At the r2SCAN+rVV10//rev-vdW-DF2 level, the reaction RhCp(CO)2* → RhCp(CO)* + CO* on Si-terminated MnP-type RhSi(011) (axes b < a < c) (remark: the same calculation in rev-vdW-DF2 missed its lab check; the barrier may be too low, as DFT didn't follow the whole path) shows a forward barrier Ea,fwd, referenced to the adsorbed reactant of 0.48 eV and a TS energy vs. gas-phase reactant of -1.74 eV.
At the r2SCAN on r2SCAN+rVV10 geometries level, an O atom (bonded to 2 H, and to Mg of the surface; donating an H bond to O) of intact adsorbed H2O on bare (100) face of MgO (adsorbed at a surface density of 0.71 × 10¹⁴ per cm²) shows a Bader effective charge of oxygen in the ground state of -1.29 e, a Bader atomic charge q(O) in the core-hole final state, hole charge counted of -0.85 e and a core-hole-induced increase in the adsorbate's Bader electron count (overestimates CT) of 0.20.
At the r2SCAN ΔSCF on r2SCAN+rVV10 geometries level, an N atom (in C6H14N; bonded to 2 C, and to 2 Mo of the surface) of the adsorbed product of the step SiH3(NiPr2) → SiH3* + NiPr2* on pristine Mo(110) (adsorbed at a surface density of 0.89 × 10¹⁴ per cm²) (remark: its lab check passed, but had no case like this; the product may have lower forms) shows a N 1s core-level binding energy (CLBE, Fermi-level reference, aligned to one measured peak) of 398.14 eV.
According to scalar-relativistic PBE0, a two-atom system of uncharged Rb and Ba in free space (lowest unrestricted SCF solution located) (remark: unlike r2SCAN's) has a N↑ − N↓ at 0.6 Å separation of 3.
At the RPBE//rev-vdW-DF2 level, the reaction CH3CH(CH3)NCHCH3* → CH3CH(CH3)NCCH3* + H* on Al-terminated θ-CuAl2(001) shows a forward barrier Ea,fwd, referenced to the adsorbed reactant of 0.97 eV and a TS energy vs. gas-phase reactant of 0.11 eV.
According to CCSD(T)//ωB97X-D3(BJ), the gas-phase dissociative electron attachment e⁻ + AsO(OH) → As(OH)⁻ + O (remark: not checked against measurements) has a thermodynamic threshold (T = 0 K) of 4.86 eV.
At the transition-state theory on r2SCAN+rVV10 (no better than guessing on published processes) level, the initial uptake of tetrakis(dimethylamido)titanium after the inhibitor (dimethylamino)trimethylsilane (100 Pa; a full layer wherever it stays) on clean Ru(0001) surface versus an a-TiO₂ surface with 4.1 OH groups per nm² (P_prec = 10 Pa) (remark: this method missed its lab check on sticking probabilities; first steps on ideal surfaces, not a film's selectivity; one patch of a glass that a learned potential made; the limits are for a further step that takes 1 s or no time; this approach missed its lab check on selectivity; uptake on Ru(0001) may be too high; uptake on TiO2 is rough) shows a lower limit of log10 of the uptake-rate ratio Ru(0001)/TiO₂ at 150 °C of 15.4, a lower limit of log10 of the uptake-rate ratio Ru(0001)/TiO₂ at 250 °C of 12.5, a lower limit of log10 of the uptake-rate ratio Ru(0001)/TiO₂ at 350 °C of 10.6, an upper limit of log10 of the uptake rate on Ru(0001) over that on TiO₂ at 150 °C of 16.9, an upper limit of log10 of the uptake rate on Ru(0001) over that on TiO₂ at 250 °C of 13.8 and an upper limit of log10 of the uptake rate on Ru(0001) over that on TiO₂ at 350 °C of 11.7.
According to HSE06-D3(BJ)//r2SCAN+rVV10, the reaction Al* + 3 F* + pyridine(g) → Al vacancy + AlF3(py)(g) (py = pyridine) at a top Al atom (originally bonded to 2 O and 2 F) on amorphous Al₂O₃ film surface carrying 7.2 fluorine atoms per nm² (1.11 nm² supercell) (remark: not checked against measurements; one patch of a glass that a learned potential made; the surface is metastable, as it has a lower form) has an overall reaction energy, normalized per atom removed of 1.28 eV.
At the ωB97M-V//ωB97X-D3(BJ) level, gas-phase elimination of an atomic fluorine anion from CFBr₂I⁻ to leave CBr₂I (remark: not checked against measurements) shows a D(0 K) of 2.76 eV.
At the HSE06 on r2SCAN geometries level, an In atom (bonded to 5 O; 2.41 Å from the defect) at interstitial H (charge -1; as a hydroxyl; nearest metals In at 2.4 Å, In at 2.6 Å, Zn at 2.6 Å, In at 2.6 Å and In at 3.3 Å) in amorphous In-Ga-Zn oxide (In:Ga:Zn = 2:1:1) (remark: such values missed their lab check, which had only other elements; a learned potential made the glass; it may ionize in a larger cell; metals trap two of the electrons, and in HSE06 such forms are almost never as stable as charge +1) shows a ¹¹⁵In C_Q of 398 MHz.
According to RPBE, a vacant nickel site in fluorite-type nickel disilicide (remark: not checked against measurements) has a relaxation volume ΔV_rel of -6.5 Å^3, a biaxial strain coefficient of the formation energy, (001) plane, tensile strain positive of 33 meV/% and a ∂E_form/∂ε for [100] uniaxial loading with free lateral relaxation, tensile strain positive of 10 meV/%.
According to r2SCAN+rVV10, a C atom (bonded to 3 H and N; one of 2 alike) of intact adsorbed HNMe2 on pristine Rh(111) (adsorbed at a surface density of 1.01 × 10¹⁴ per cm²) has a minimum bond distance r_min(C–H) of 1.09 angstrom, a maximum C–H bond length of 1.10 angstrom, a length of the C–N bond of 1.47 angstrom and a vertical position with respect to the top non-H surface atom prior to adsorption of 2.9 angstrom.